DFT results

formula & symmetry & functional & computed excess of the least direct gap over the band gap by DD-RSH-CAM [eV] \\
\hline
BaGe$_{7}$N$_{10}$ & Pc, #7 & DD-RSH-CAM with spin-orbit coupling & 0.10 \\